CH3OH(ads) on Pt(111)
functional: rev-vdW-DF2
shortest bond from adsorbate O to surface Pt: 2.31 Å
C-H bond length within the adsorbate: 1.10 Å
C-O bond length within the adsorbate: 1.45 Å
O-H bond length within the adsorbate: 0.98 Å

the coincidence interface of Ru(0001) with N-terminated WC-type TaN(0001), matched at 16:13 surface cells, rotated by 13.9°, TaN strained by 2.2% and 2.2%
functional: r2SCAN
remark: an idealized interface
lowest formation energy of an interfacial Ru vacancy (against bulk Ru): 0.56 eV
lowest formation energy of an interfacial Ru interstitial (against bulk Ru): 5.09 eV

hydroxylated monoclinic HfO2(-111), with 2.3 terminal OH and 2.3 bridging OH per nm², surface Hf atom (bonded to 6 O, and to Cl of the adsorbate; 1.9 Å below the adsorbate-free surface's top heavy atom) beside intact adsorbed HCl, coverage 0.76 per nm²
functional: r2SCAN+rVV10
remark: at best metastable, as a reacted form is lower
shortest bond length Hf-O: 2.00 Å
longest bond length Hf-O: 2.25 Å
bond length Hf-Cl (to the adsorbate): 3.02 Å

β-Si3N4(0001) surface with 6.0 NH2 and 6.0 NH groups per nm², N atom (in C6H18N3Ti; bonded to 2 C and Ti; one of 3 alike) of the adsorbed product of the step N-H* + Ti(NMe2)4 → N-Ti(NMe2)3* + HNMe2, coverage 0.67 per nm²
functional: HSE06 ΔSCF on r2SCAN+rVV10 geometries
remark: not checked against measurements; the product may have lower forms
core-level N 1s binding-energy shift (relative to N bonded to 2 C and Ti in gaseous Ti(NMe2)4): -0.79 eV

In2O3 with an amorphous structure, In atom (neighbours O at 2.13, 2.13, 2.13, 2.15 and 2.21 Å; nearest metal In at 3.16 Å; 2.47 Å from the defect) at an O vacancy (charge +2; the missing O was bonded to 3 In; nearest metals In at 2.5 Å, In at 2.9 Å, In at 3.2 Å, In at 3.6 Å and In at 3.8 Å)
functional: r2SCAN
remark: not checked against measurements; a learned potential made the glass; includes a lasting rearrangement of the glass; without the cell's charged background, about 0.2 eV higher per unit of positive charge; with the core hole its sign may differ
initial-state In 1s binding-energy shift (relative to its element's mean in the defect-free film): 0.42 eV
initial-state In 1s binding-energy shift (relative to the same atom without the defect): 0.38 eV

amorphous InGaZnO4 (cooled at 3 K/ps), O atom (bonded to 2 In and 1 Ga; 3.69 Å from the defect) at an O vacancy holding one H (charge +1; as H on metal; the missing O was bonded to 1 Ga and 3 Zn; nearest metals Ga at 1.8 Å, Zn at 1.9 Å, Zn at 2.9 Å, Zn at 3.1 Å and Ga at 3.3 Å)
functional: HSE06 on r2SCAN geometries
remark: such values missed their lab check; a learned potential made the glass; includes a lasting rearrangement of the glass
quadrupole coupling C_Q of ¹⁷O: 5.73 MHz

α-quartz germanium oxide, H_i, charge 0, spin 1/2, about C1 symmetry, nucleus: O with 2 Ge at 1.74 to 1.82 Å, 1.82 Å from the atom with the most spin
functional: PBEsol on HSE06 geometries
remark: this charge is never the stable one; the sign means little, as η is near 1
quadrupole coupling eQVzz/h of ¹⁷O: 6.38 MHz

amorphous SiO2 with 4.1 OH per nm², reaction O-H* + Mo(cht)(CO)3 → O-Mo(CO)3(cht·H)* (Mo(cht)(CO)3 = tricarbonyl(cycloheptatriene)molybdenum) at a full inhibitor layer of acetic acid (bound by AcOH + OH* → C2H3O2* + H2O; 3.4 per nm²), less one molecule per cell,, 1.45 nm² cell, gas at 10 Pa
functional: transition-state theory on HSE06-D3(BJ)//r2SCAN+rVV10
remark: not checked against measurements; one patch of a glass that a learned potential made; the product can fall back, so it assumes a further step that takes 1 s; the slab has a lower form; with estimated vibrations
log10 of the net rate per site in s⁻¹, ignoring competing reactions (150 °C): -10.9
log10 of the net rate per site in s⁻¹, ignoring competing reactions (250 °C): -11.5
log10 of the net rate per site in s⁻¹, ignoring competing reactions (350 °C): -11.9

non-crystalline In–Ga–Zn oxide with [In]:[Ga]:[Zn] = 2:1:1, O atom (bonded to 2 Ga and 2 Zn; 2.82 Å from the defect) at interstitial H (charge +1; as a hydroxyl; nearest metals Zn at 2.2 Å, Ga at 2.4 Å, Zn at 2.4 Å, In at 2.6 Å and In at 2.8 Å)
functional: r2SCAN
remark: such values missed their lab check; a learned potential made the glass; the sign means little, as η is near 1
quadrupole coupling C_Q of ¹⁷O: 2.35 MHz
field-gradient asymmetry η: 0.92

amorphous Al2O3 with 7.2 OH per 100 Å² of surface, reaction O-[C10H23Si]* + MoCl5 → O-MoCl4* + [C10H23Si]Cl at a full inhibitor layer of (dimethylamino)dimethyl(octyl)silane (bound by SiMe2(nOct)(NMe2) + H* → SiC10H23* + C2H7N; 2.7 per nm²), less one molecule per cell,, 1.11 nm² cell
functional: optB88-vdW//r2SCAN+rVV10
remark: not checked against measurements; energies may be too low, as the slab itself rearranged; one patch of a glass that a learned potential made; the slab has a lower form
reaction energy (from the separated reactants to the adsorbed products): -1.04 eV

bare W(110), ordered monolayer of the phosphonic acid C12H11O3P (R-PO(OH)2 → RPO3H* + ½ H2, R = biphenyl-4-yl), 3.54 molecules per nm², 1 per cell
functional: optB88-vdW on rev-vdW-DF2 geometries
remark: this kind of calculation missed its lab check; such changes were mostly too negative; noisy by about 0.05 eV
change in work function on coating: -2.14 eV

non-crystalline In–Ga–Zn oxide with [In]:[Ga]:[Zn] = 2:2:1, O atom (of a hydroxyl; neighbours Zn at 2.00 Å (which has 4 O), In at 2.18 Å (6 O); H at 0.976 Å; 0.98 Å from the defect) at interstitial H (charge +1; as a hydroxyl; nearest metals Zn at 2.4 Å, Zn at 2.4 Å, In at 2.7 Å, In at 3.4 Å and Ga at 3.5 Å)
functional: r2SCAN
remark: such values missed their lab check; a learned potential made the glass
quadrupole coupling C_Q of ¹⁷O: 6.64 MHz
field-gradient asymmetry η: 0.75